Simulation summary

compound	system	method	remark	result
(0001)-oriented wurtzite AlN between shorted (110)-oriented molybdenum electrodes	8 cation planes thick, bcc Mo strained to fit the film, abrupt single-domain model, polarized from bottom to top, with one N moved from the film's outermost layer into the electrode at the top interface, one per 42 Å², neutral cell, planes counted from the interface that the polarization points away from	r2SCAN+rVV10	not checked against measurements	out-of-plane polar shift between the cation and anion sublattices at cation layer 7 0.58 Å
tetragonal P4mm KNbO3(001) ferroelectric capacitor with Ag(001) electrodes under short-circuit boundary conditions	16 cation planes thick, ending in NbO2 below and KO above, fcc Ag strained to fit the film, abrupt single-domain model, polarized toward the top interface, reached by spontaneous reversal from the opposite polarity, planes counted from the interface that the polarization points away from	r2SCAN+rVV10	not checked against measurements	out-of-plane polar shift between the cation and anion sublattices at cation layer 7 0.20 Å; out-of-plane polar shift between the cation and anion sublattices at cation layer 8 0.15 Å; out-of-plane polar shift between the cation and anion sublattices at cation layer 9 0.20 Å; out-of-plane polar shift between the cation and anion sublattices at cation layer 10 0.15 Å; out-of-plane polar shift between the cation and anion sublattices at cation layer 11 0.20 Å; out-of-plane polar shift between the cation and anion sublattices at cation layer 12 0.15 Å
NbN/AlN/NbN stack in short circuit ((0001)-oriented wurtzite film, N-terminated (111) electrodes)	NaCl-type NbN strained onto a film of 8 cation planes, sharp-interface monodomain model, first plane at the tail of the polarization vector	r2SCAN+rVV10	not checked against measurements; an electrode reconstructed	out-of-plane polar shift between the cation and anion sublattices at cation layer 7 0.57 Å; out-of-plane polar shift between the cation and anion sublattices at cation layer 8 0.56 Å
tetragonal P4mm BaTiO3(001) ferroelectric capacitor with Ir(001) electrodes under short-circuit boundary conditions	16 cation planes thick, ending in TiO2 below and BaO above, fcc Ir strained to fit the film, abrupt single-domain model, polarized away from the top interface, planes counted from the interface that the polarization points away from	r2SCAN+rVV10	not checked against measurements	out-of-plane polar shift between the cation and anion sublattices at cation layer 7 0.11 Å; out-of-plane polar shift between the cation and anion sublattices at cation layer 8 0.13 Å; out-of-plane polar shift between the cation and anion sublattices at cation layer 9 0.10 Å; out-of-plane polar shift between the cation and anion sublattices at cation layer 10 0.12 Å; out-of-plane polar shift between the cation and anion sublattices at cation layer 11 0.09 Å; out-of-plane polar shift between the cation and anion sublattices at cation layer 12 0.11 Å
a shorted capacitor of wurtzite AlN (0001) between Ru(0001) electrodes	10 cation planes thick, hcp Ru strained to fit the film, abrupt single-domain model, planes counted from the interface that the polarization points away from	r2SCAN+rVV10	not checked against measurements	out-of-plane polar shift between the cation and anion sublattices at cation layer 7 0.59 Å; out-of-plane polar shift between the cation and anion sublattices at cation layer 8 0.59 Å; out-of-plane polar shift between the cation and anion sublattices at cation layer 9 0.59 Å; out-of-plane polar shift between the cation and anion sublattices at cation layer 10 0.63 Å
(001)-oriented ferroelectric PbTiO3 film (P4mm) sandwiched between short-circuited iridium-terminated IrAl(001) electrodes	16 cation planes thick, ending in TiO2 below and PbO above, CsCl-type IrAl strained to fit the film, abrupt single-domain model, polarized toward the top interface, planes counted from the interface that the polarization points away from	r2SCAN+rVV10	not checked against measurements; the electrode is strained by up to 8.3%	out-of-plane polar shift between the cation and anion sublattices at cation layer 7 0.34 Å; out-of-plane polar shift between the cation and anion sublattices at cation layer 8 0.47 Å; out-of-plane polar shift between the cation and anion sublattices at cation layer 9 0.34 Å; out-of-plane polar shift between the cation and anion sublattices at cation layer 10 0.47 Å; out-of-plane polar shift between the cation and anion sublattices at cation layer 11 0.34 Å; out-of-plane polar shift between the cation and anion sublattices at cation layer 12 0.47 Å
(0001)-oriented wurtzite Al0.67Sc0.33N between shorted (111)-oriented platinum electrodes	8 cation planes thick, ordered alloy with zigzag chains of the rarer cation, fcc Pt strained to fit the film, abrupt single-domain model, with Al in place of all the outermost cations at its top interface, polarized away from the top interface, planes counted from the interface that the polarization points away from	r2SCAN+rVV10	not checked against measurements	out-of-plane polar shift between the cation and anion sublattices at cation layer 7 0.51 Å; out-of-plane polar shift between the cation and anion sublattices at cation layer 8 0.56 Å
(001)-oriented SrIrO3/P4mm-PbTiO3/SrIrO3 heterostructure with SrO-terminated electrodes under short-circuit boundary conditions	17 cation planes thick, ending in TiO2, cubic perovskite SrIrO3 strained to fit the film, abrupt single-domain model, planes counted from the interface that the polarization points away from	r2SCAN+rVV10	not checked against measurements	out-of-plane polar shift between the cation and anion sublattices at cation layer 7 0.20 Å; out-of-plane polar shift between the cation and anion sublattices at cation layer 8 0.24 Å; out-of-plane polar shift between the cation and anion sublattices at cation layer 9 0.20 Å; out-of-plane polar shift between the cation and anion sublattices at cation layer 10 0.24 Å; out-of-plane polar shift between the cation and anion sublattices at cation layer 11 0.20 Å; out-of-plane polar shift between the cation and anion sublattices at cation layer 12 0.24 Å
tetragonal P4mm BaTiO3(001) ferroelectric capacitor with Pt(001) electrodes under short-circuit boundary conditions	9 cation planes thick, ending in BaO, fcc Pt strained to fit the film, abrupt single-domain model, planes counted from the interface that the polarization points away from	r2SCAN+rVV10	not checked against measurements	out-of-plane polar shift between the cation and anion sublattices at cation layer 7 0.17 Å; out-of-plane polar shift between the cation and anion sublattices at cation layer 8 0.16 Å; out-of-plane polar shift between the cation and anion sublattices at cation layer 9 0.20 Å
short-circuited TiC(001)/KNbO3(001)/TiC(001) heterostructure with KNbO3 in the tetragonal P4mm phase	17 cation planes thick, ending in KO, rock-salt TiC strained to fit the film, abrupt single-domain model, planes counted from the interface that the polarization points away from	r2SCAN+rVV10	not checked against measurements; the electrode is strained by up to 8.1%	out-of-plane polar shift between the cation and anion sublattices at cation layer 7 0.04 Å; out-of-plane polar shift between the cation and anion sublattices at cation layer 8 0.08 Å; out-of-plane polar shift between the cation and anion sublattices at cation layer 9 0.04 Å; out-of-plane polar shift between the cation and anion sublattices at cation layer 10 0.07 Å; out-of-plane polar shift between the cation and anion sublattices at cation layer 11 0.04 Å; out-of-plane polar shift between the cation and anion sublattices at cation layer 12 0.06 Å
TaC/Al0.67Sc0.33N/TaC stack in short circuit ((0001)-oriented wurtzite film, C-terminated (111) electrodes)	thickness 8 cation layers, zigzag-chain ordering of the minority cation, B1-TaC strained to the film's in-plane lattice, single domain, abrupt interfaces, P pointing from the first layer to the last	r2SCAN+rVV10	not checked against measurements	out-of-plane polar shift between the cation and anion sublattices at cation layer 7 0.50 Å; out-of-plane polar shift between the cation and anion sublattices at cation layer 8 0.53 Å
wurtzite GaN(0001) capacitor with shorted MoSi2(110) electrodes	8 cation planes thick, tetragonal MoSi2 strained to fit the film, single domain, planes counted from the interface that the polarization points away from	r2SCAN+rVV10	not checked against measurements; the electrode is strained by up to 5.8%; an electrode reconstructed; an interface reacted	out-of-plane polar shift between the cation and anion sublattices at cation layer 7 0.65 Å; out-of-plane polar shift between the cation and anion sublattices at cation layer 8 0.42 Å
a shorted capacitor of wurtzite ZnO (0001) between Rh(111) electrodes	8 cation planes thick, fcc Rh strained to fit the film, abrupt single-domain model, planes counted from the interface that the polarization points away from	r2SCAN+rVV10	not checked against measurements	out-of-plane polar shift between the cation and anion sublattices at cation layer 7 0.64 Å; out-of-plane polar shift between the cation and anion sublattices at cation layer 8 0.71 Å
NbN/Al0.67Sc0.33N/NbN stack in short circuit ((0001)-oriented wurtzite film, N-terminated (111) electrodes)	thickness 8 cation layers, zigzag-chain ordering of the minority cation, B1-NbN strained to the film's in-plane lattice, single domain, abrupt interfaces, P pointing from the first layer to the last	r2SCAN+rVV10	not checked against measurements; the electrode is strained by up to 5.0%; an electrode reconstructed	out-of-plane polar shift between the cation and anion sublattices at cation layer 7 0.49 Å; out-of-plane polar shift between the cation and anion sublattices at cation layer 8 0.50 Å
TiN/Al0.67Sc0.33N/TiN stack in short circuit ((0001)-oriented wurtzite film, Ti-terminated (111) electrodes)	8 cation planes thick, ordered alloy with zigzag chains of the rarer cation, at -2% biaxial strain, rock-salt TiN strained to fit the film, abrupt single-domain model, planes counted from the interface that the polarization points away from	r2SCAN+rVV10	not checked against measurements; the electrode is strained by up to 7.5%	out-of-plane polar shift between the cation and anion sublattices at cation layer 7 0.59 Å; out-of-plane polar shift between the cation and anion sublattices at cation layer 8 0.63 Å